{"compound": "4H-SiC", "system": "indium-on-silicon substitution (In(Si)), 4H structure, h site of the Si sublattice, defect charge -1, 1 × 10^20 defects per cm³, scattering by free carriers omitted, mean over directions", "method": "PBEsol (partly with r2SCAN force constants) + T-matrix and Boltzmann transport", "remark": "the same calculation in r2SCAN missed its lab check on dopants that give free carriers; the defect's scattering is probably a little low; from a small supercell, whose images affect the defect strongly", "reduction in lattice thermal conductivity at 300 K [%]": 63, "added lattice thermal resistivity Δ(1/κ_L) at 300 K [m K/kW]": 4.0}
{"compound": "bare Si(100) in the p(2×2) buckled-dimer reconstruction", "system": "N atom (bonded to 2 H and C, and to Si of the surface) of intact adsorbed aniline, adsorbed at an areal density of 0.85/nm²", "method": "PBEsol ΔSCF on r2SCAN+rVV10 geometries", "remark": "not checked against measurements", "N 1s binding energy minus that of N bonded to 2 H and C in gas-phase aniline [eV]": 1.15}
{"compound": "bare Pt(111)", "system": "reaction Ru(C6H6)(chd) → C12H13Ru* + H* (by C-H scission; Ru(C6H6)(chd) = (benzene)(1,3-cyclohexadiene)ruthenium), 1.07 nm² cell, gas at 10 Pa", "method": "transition-state theory on optB88-vdW//r2SCAN+rVV10", "remark": "r2SCAN+rVV10 missed its lab check on sticking probabilities; a lower, reacted state exists; its electronic state is in doubt; the saddle may be that of another motion", "log10 of the net turnover frequency in s⁻¹ at 150 °C, neglecting competing reactions": 4.2, "log10 of the net turnover frequency in s⁻¹ at 250 °C, neglecting competing reactions": 4.2, "log10 of the net turnover frequency in s⁻¹ at 350 °C, neglecting competing reactions": 4.1, "log10 of the net turnover frequency in s⁻¹ at 450 °C, neglecting competing reactions": 4.0}
{"compound": "N_O in a-InGaZnO4", "system": "oxygen position formerly bound to one gallium (1.92 Å) and three zinc atoms (1.94, 1.99, 2.06 Å)", "method": "DD-PBE0", "remark": "a learned potential made the glass; not checked against measurements, and a related check on crystals missed; a single hole may be bound too weakly; one site in one model", "effective correlation energy U_eff [eV]": -0.41}
{"compound": "amorphous In-Ga-Zn oxide (In:Ga:Zn = 5:1:6)", "system": "O atom (bonded to 1 In, 1 Ga and 2 Zn; 2.87 Å from the defect) at interstitial H (charge -1; as H on metal; nearest metals Zn at 1.6 Å, In at 2.0 Å, Zn at 3.0 Å, Ga at 3.1 Å and Zn at 3.2 Å)", "method": "HSE06 on r2SCAN geometries", "remark": "such values missed their lab check; a learned potential made the glass; usually not the lowest form at this charge", "C_Q (e²qQ/h) of ¹⁷O [MHz]": 2.95}
{"compound": "fluorinated (-111)-oriented slab of monoclinic HfO2 with 18.3 × 10¹⁴ fluorine atoms per cm²", "system": "ligand transfer F* + GeCl4 → Cl* + GeFCl3, which hands Cl to a top Hf atom (originally bonded to 5 F and 3 O), 1.31 nm^2 surface supercell", "method": "transition-state theory on rev-vdW-DF2//r2SCAN+rVV10", "remark": "r2SCAN+rVV10 missed its lab check on barriers; the products lie above the transition state; the starting site has a lower form; the surface is metastable, as it has a lower form", "log10 of the reaction rate per free site (s⁻¹) from the gas at 1 Torr and 150 °C": -9.5, "log10 of the reaction rate per free site (s⁻¹) from the gas at 1 Torr and 250 °C": -7.6, "log10 of the reaction rate per free site (s⁻¹) from the gas at 1 Torr and 350 °C": -6.3, "log10 of the rate constant (s⁻¹) from the adsorbed state at 150 °C": -2.0, "log10 of the rate constant (s⁻¹) from the adsorbed state at 250 °C": 0.5, "log10 of the rate constant (s⁻¹) from the adsorbed state at 350 °C": 2.2}
{"compound": "interstitial O in amorphous Ga-Zn oxide (Ga:Zn = 1:5)", "system": "charge -1, with O bonded to Zn at 1.96 Å, Zn at 2.00 Å, Zn at 2.02 Å", "method": "r²SCAN", "remark": "a learned potential made the glass; a lower form of another sort isn't counted", "Bader effective charge of that O [e]": -0.84}
{"compound": "O2_ad → 2 O_ad step on the Si-terminated IrSi(011) slab (bulk cell with b < a < c)", "method": "harmonic transition-state theory on RPBE//rev-vdW-DF2", "remark": "it probably has a faster way to split", "log₁₀ of the forward rate constant k_f (s⁻¹) at 200 °C": 13.0, "log₁₀ of the forward rate constant k_f (s⁻¹) at 300 °C": 13.0, "log₁₀ of the forward rate constant k_f (s⁻¹) at 400 °C": 13.1, "log10 of the reverse rate constant in s⁻¹ at 300 °C, per site at unit coverages": -5.4, "log10 γ at 300 °C, γ = reaction probability per gas-surface collision": 0.0}
{"compound": "free-standing (-101) slab of monoclinic (P21/c) ZrO2 with 8 cation layers", "system": "35 Å² surface cell, 2 H2O added to each of the top and bottom faces", "method": "LDA on r2SCAN+rVV10 geometries", "remark": "the same calculation in r2SCAN+rVV10 missed its lab check", "surface energy σ (mean of both faces, relative to the crystal and free H2O at 0 K) [J/m2]": 0.0, "average adsorption energy E_ads per H2O molecule, referenced to the clean slab (negative if favourable) [eV]": -1.710}
{"compound": "amorphous In-Ga-Zn-O (In:Ga:Zn = 3:2:1)", "system": "O atom (bonded to 1 In, 2 Ga and 1 Zn; 3.70 Å from the defect) at an O vacancy holding one H (charge -1; as H on metal; the missing O was bonded to 2 In and 1 Zn; nearest metals In at 2.0 Å, Zn at 2.3 Å, In at 2.5 Å, Ga at 2.8 Å and Ga at 3.4 Å)", "method": "r²SCAN", "remark": "such values missed their lab check; a learned potential made the glass; it may ionize in a larger cell; metals trap two of the electrons, and in HSE06 such forms are almost never as stable as charge +1", "C_Q (e²qQ/h) of ¹⁷O [MHz]": 3.34, "EFG asymmetry parameter η": 0.69}
{"compound": "wurtzite AlN", "space_group": "P63mc", "system": "Li on Al's site next to a vacancy of N, in its lowest form at each charge", "method": "HSE06", "remark": "not checked against measurements", "lowest principal elastic dipole moment at charge +1 and E_F = E_v (positive sign: defect expands the lattice) [eV]": 8.5, "median eigenvalue of P_ij for q = +1 and E_F = E_v (positive = lattice expansion) [eV]": 10.2, "largest eigenvalue of the defect force-dipole tensor at charge +1, with the Fermi level at the valence band edge (positive when the defect expands the lattice) [eV]": 13.3}
{"compound": "tantalum aluminum carbide Ta2AlC", "space_group": "P63/mmc, #194", "system": "vacancy-mediated tungsten diffusion, substitutional on the Al site, paired with V_Al", "method": "optB86b-vdW on r2SCAN geometries", "remark": "the same calculation in r2SCAN missed its lab check", "diffusion activation energy at constant vacancy concentration [eV]": 1.37}
{"compound": "Cu", "space_group": "Fm-3m, #225", "system": "(3 -1 1) facet, non-reconstructed, misoriented from the (100) plane", "method": "r2SCAN+rVV10 on rescaled PBEsol geometries", "remark": "not checked against measurements", "surface energy σ [J/m2]": 2.1}
{"compound": "bare RuAl(110) surface", "system": "C atom (in CH3; bonded to 3 H, and to 2 Ru of the surface) of reacted SiMe3(NHSiMe3) (split into C5H16NSi2 (on Ru) and CH3 (on Ru)), adsorbed at an areal density of 1.00/nm²", "method": "r2SCAN ΔSCF on r2SCAN+rVV10 geometries", "remark": "not checked against measurements; other products may be lower", "core-level C 1s binding-energy shift (relative to C bonded to 3 H and Si in gaseous SiMe3(NHSiMe3), after adding the adsorbate-free surface's work function) [eV]": -1.04, "initial-state part of the C 1s shift (relative to C bonded to 3 H and Si in gaseous SiMe3(NHSiMe3), after adding the adsorbate-free surface's work function) [eV]": 2.13, "final-state (screening) part of the C 1s shift (relative to C bonded to 3 H and Si in gaseous SiMe3(NHSiMe3), after adding the adsorbate-free surface's work function) [eV]": -3.17}
{"compound": "F-substituted anatase TiO2 with 4 F on the O sublattice and 1 vacancy on the Ti sublattice per 16 f.u.", "system": "space group C2, fully optimized lattice, most stable atomic arrangement found, axes referred to ideal anatase with a ≤ b", "method": "PBEsol on r2SCAN+rVV10 geometries", "remark": "this method missed its lab check", "ε_∞ along a": 6.12, "b-axis optical permittivity": 6.12, "high-frequency relative permittivity parallel to the c axis": 5.73}
{"compound": "polar orthorhombic HfO2 whose cation sites are 3.12% Y and 3.12% Sc, with 1.56% of the O sites vacant to compensate", "system": "stress-free, single Hf30YScO63 special quasirandom structure, collective polarization reversal through the Pbcm intermediate with oxygen crossing the cation planes", "method": "r²SCAN", "remark": "not checked against measurements", "polarization reversal barrier [meV per formula unit]": 177.6, "reaction energy of polarization switching, E_final − E_initial, without dopant rearrangement [meV per formula unit]": 3.0, "spontaneous polarization P_s (half the switched charge along c) [μC/cm²]": 68.4}
{"compound": "fragmentation of an isolated PtCl2(CO)2 molecule into PtCl2(CO)⁻ and CO upon electron attachment", "method": "ωB97M-V//ωB97X-D3(BJ)", "remark": "not checked against measurements", "thermochemical threshold at 0 K [eV]": -1.45}
{"compound": "the reaction NH3* + I* → NH2* + HI* on Si-terminated TiSi(210) (axes b < c < a)", "method": "harmonic transition-state theory on r2SCAN+rVV10//rev-vdW-DF2", "remark": "the same calculation in rev-vdW-DF2 missed its lab check on barriers; a lower minimum lies just before the saddle", "log10 of the forward rate constant in site⁻¹ s⁻¹ at 200 °C and unit coverages": -4.8, "log10 of the forward rate constant in site⁻¹ s⁻¹ at 300 °C and unit coverages": -1.7, "log10 of the forward rate constant in site⁻¹ s⁻¹ at 400 °C and unit coverages": 0.5}
{"compound": "Ir(PH3)⁺(g) → Ir(g) + PH3⁺(g)", "method": "ωB97M-V//ωB97X-D3(BJ)", "remark": "not checked against measurements; includes a large, rough spin-orbit shift", "energy change on dissociation at 0 K [eV]": 4.54}
{"compound": "gaseous Ta(OMe)4", "system": "name: tetramethoxotantalum", "method": "binary-encounter-Bethe (BEB) theory on Hartree-Fock orbitals with an ωB97M-V threshold", "remark": "not checked against measurements; Hartree-Fock's electronic state may differ from DFT's", "electron collisional ionisation rate coefficient in a Maxwellian plasma with kT_e = 2 eV [m³/s]": 7.1e-16, "electron collisional ionisation rate coefficient in a Maxwellian plasma with kT_e = 3 eV [m³/s]": 4.2e-15, "electron collisional ionisation rate coefficient in a Maxwellian plasma with kT_e = 5 eV [m³/s]": 2.5e-14, "electron collisional ionisation rate coefficient in a Maxwellian plasma with kT_e = 10 eV [m³/s]": 1.3e-13}
{"compound": "aqueous conversion of [Pb(HO2)(H2O2)(OH)] (distorted trigonal pyramidal, singlet, ligand bound by 1 O and 1 OH, protonated at O ×2 and coordinated O) to [Pb(HO2)2(H2O)] (trigonal pyramidal, singlet, ligand bound by 2 O, protonated at O ×2)", "system": "balanced by liquid water; ligand, in any protonation state: peroxide", "method": "LC-ωPBE-D3(BJ)/SMD//B3LYP-D4 with no outer waters", "remark": "not checked against measurements", "standard Gibbs free energy change at 25 °C [kJ/mol]": 1.6}
{"compound": "TiFCl2 + F⁻ channel of DEA to gaseous TiF2Cl2", "method": "B2GP-PLYP-D3(BJ)//ωB97X-D3(BJ)", "remark": "not checked against measurements", "thermochemical threshold at 0 K [eV]": 2.20}
{"compound": "layered hexagonal (held flat) Al0.83Sc0.17N with compensating vacancies on 4.17% of the cation sites and compensating vacancies on 4.17% of the N sites", "system": "zero pressure, one Al38Sc8N46 SQS", "method": "r2SCAN+rVV10", "average Bader charge of Al [e]": 2.51, "average Bader charge of Sc [e]": 1.87, "average Bader charge of N [e]": -2.40}
{"compound": "N_O in amorphous Ga-Zn oxide (Ga:Zn = 5:1)", "system": "at an O site with original Ga–O bonds of 1.90 and 1.92 Å and Zn–O bonds of 2.01 and 2.12 Å", "method": "HSE06 (relaxed in HSE06)", "remark": "a learned potential made the glass; not checked against measurements, and a related check on crystals missed; one site in one model", "effective correlation energy U_eff [eV]": -0.39}